Computed values

beta-Si₃N₄, started as P63/m by PBE+D3(BJ) (remark: doubtful: it includes the strain energy of another functional's geometry) => relative total energy (P31c phase taken as zero) -3.99 meV atom⁻¹